Simulation summary

When a neutral indium antisite on the chromium site in InCrFBr2 (space group P4/mmm) (30-atom cell) is calculated with r2SCAN, the electronic density of states near the Fermi level (within about 0.4 eV) is 0.125 states/eV per atom, the total magnetic moment per cell is 19 μB and the maximum spin magnetic moment on a single atom is 3.201 μB.